When orthorhombic Fe3PdP2 (Pmc2_1) is calculated with DFT (r2SCAN), the plasma frequency is 1.17 eV, the rms Fermi velocity is 1.58 ×10⁵ m/s, the resistivity times mean free path is 62.0 ×10⁻¹⁶ Ω m², the lowest plasma frequency is 1.13 eV, the highest plasma frequency is 1.24 eV and the resistivity times mean free path along best axis is 57.8 ×10⁻¹⁶ Ω m².